With PBE0, we obtain for KBiF6 (P312) a calculated least direct gap of 6.65 eV, a density of 3.55 g/cm³ and an energy above competing phases of 7 meV/atom.
With DFT-r2SCAN, we obtain for Co2PtO5 (C2/c, monoclinic) a volume of 10 Å³ per atom.
With r2SCAN+U+rVV10, we obtain for CrVF5 (C2/c, monoclinic) a largest atomic moment of 3.05 μB, a magnetisation of 0.00 T and a lead of parallel spins over the best other order of -1 meV per magnetic atom. When it is measured, the saturation moment per atom is 0.123 μB.
Calculations on RbPN2 (Fd-3m, cubic) with DFT-r2SCAN yield a net magnetic moment of 0.0 μB per atom.
With DFT-r2SCAN, we obtain for ZrGeP (P4/nmm) a shear modulus of 54 GPa and a Young's modulus of 142 GPa.
Calculations on PdTcBr6 (C2/m) with r2SCAN+rVV10 yield a largest atomic moment of 2.11 μB, a magnetisation of 0.00 T and a lead of parallel spins over the best other order of -39.1 meV per magnetic atom.
With r2SCAN+rVV10, we obtain for Cu3MoI3Cl3 (R-3, rhombohedral) a formation energy of -0.5 eV per atom.
Calculations on As2Se2S (Cm, monoclinic) with DFT-HSE06 yield a calculated band gap of 0.9 eV. When As2Se2S (amorphous) is measured, the optical gap is 1.94 eV.
Calculations on Li4NbS2Cl3 (P-6m2, hexagonal) with r2SCAN+rVV10 yield a net magnetic moment of 0.0 μB per atom.
With DFT-r2SCAN, we obtain for Sr5Cr4O9 (Immm, orthorhombic) a volume of 14 Å³ per atom.
Calculations on MnCrF6 (P-1, triclinic) with DFT-r2SCAN yield a net magnetic moment of 0.0 μB per atom.
With DFT-r2SCAN, we obtain for L21 Rh2TiSn a formation energy of -0.7 eV per atom.
Calculations on Mg2VO4 (I41/amd, tetragonal) with r2SCAN+U yield a formation energy of -2.8 eV per atom.
Calculations on K2NaScSb2 (Ibam, orthorhombic) with DFT-HSE06 yield a calculated least direct gap of 1.68 eV.
Calculations on Mn2Ir3 (I4/mmm, tetragonal) with DFT-r2SCAN yield a net magnetic moment of 0.0 μB per atom.
With DFT-r2SCAN, we obtain for Sr4Be3Ge3F2 (R3m, rhombohedral) a bulk modulus of 60 GPa.
With DFT-r2SCAN, we obtain for MgAl2Si2 (P-3m1, trigonal) a net magnetic moment of 0.0 μB per atom.
With DFT-r2SCAN, we obtain for KAu3Se2 (C2/m, monoclinic) a net magnetic moment of 0.0 μB per atom.
Calculations on MgMn4ZnAs4 (I-42m, tetragonal) with r2SCAN+rVV10 yield an energy above competing phases of 36 meV/atom.
Calculations on InAsO3 (R3m, rhombohedral) with DFT-r2SCAN yield a density of 5.07 g/cm³, an energy above competing phases of 40 meV/atom and a cohesive energy of 4.28 eV/atom.
Calculations on Na2UTe2O10 (C2/m, monoclinic) with DFT-r2SCAN yield a net magnetic moment of 0.0 μB per atom.
Calculations on zircon-type CeSiO4 with r2SCAN+U yield a shear modulus of 62 GPa and a Young's modulus of 167 GPa.
With DFT-r2SCAN, we obtain for K2RuSb2 (Ibam) a volume of 35 Å³ per atom.
With DFT-HSE06, we obtain for BaSiH2 (Pnma) a calculated least direct gap of 0.44 eV.
With r2SCANh, we obtain for ScWO4 (C2/m) a calculated band gap of 1.2 eV.
With DFT-r2SCAN, we obtain for NaCu2SiO4 (I-42m) a formation energy of -1.8 eV per atom.
With PBEsol+DMFT at 600 K with a fixed double counting, paramagnetic, we obtain for isoferroplatinum (FePt3) (double counting: fixed, kelvin: 600) a paramagnet's gap by DMFT of 0.0 eV, a paramagnet's largest lasting local moment along one axis by DMFT of 2.9 μB and a largest instantaneous local moment along one axis by DMFT of 3.07 μB.
With r2SCAN+rVV10, we obtain for Y8As3I8 (R-3m, rhombohedral) a formation energy of -1.6 eV per atom.
Calculations on GdHBr (R3m, rhombohedral) with r2SCAN+rVV10 yield a density of 6.58 g/cm³, an energy above competing phases of 261 meV/atom and a cohesive energy of 3.86 eV/atom.
With DFT-r2SCAN, we obtain for RbCrF6 (R-3, rhombohedral) a density of 3.49 g/cm³, an energy above competing phases of -66 meV/atom and a cohesive energy of 3.89 eV/atom.
With DFT-r2SCAN, we obtain for Li2BeTiO4 (C2221) a formation energy of -2.8 eV per atom.
With DFT-r2SCAN, we obtain for MnCr4VS8 (P2/m) a calculated least direct gap of 1.02 eV.